First-principles data

With r²SCAN, we obtain for a neutral O vacancy (site 1 of 2) in AlInGa2O6 [R3] (40-atom cell) a calculated width of the largest electronic gap close to EF of 2.589 eV and a calculated electronic gap between occupied and empty levels of 2.589 eV.